DFT results

Compound  Space group  Case  Functional  Result
AlB2-type ScB2  -  Se_B, 1 in 16  r2SCAN  lattice constant a 3.180 Å; lattice constant c 3.591 Å; mean distance from the doped site to its 3 nearest neighbours 2.068 Å; change in volume per atom 4.287 %
Ga5N2P2As  Imm2  -  GAM  electron effective mass 0.11 electron masses